Calculated properties

- zinc-blende GeSi [F-43m], interstitial Pt, ordered model, neutral: DFT-PBEsol (remark: from a small supercell, whose images affect the defect strongly) distance from Pt to Si (the 3 nearest Si) 2.39 Å, distance from Pt to Ge (the 3 nearest Ge) 2.53 Å